DFT results

HSE06 gives hafnium selenide (HfSe2) in R-3m a calculated band gap of 1.03 eV. As measured, HfSe2 (1T) has a band gap of 1.1 eV (indirect).
r²SCAN predicts that potassium neptunium oxide (K5NpO6) in C2/m has a calculated band gap of 1.61 eV.
r²SCAN gives HfNbMn in I4mm a calculated band gap of 0.00 eV.
HSE06 gives BaPb2SnBr8 in P2/m a calculated band gap of 2.88 eV.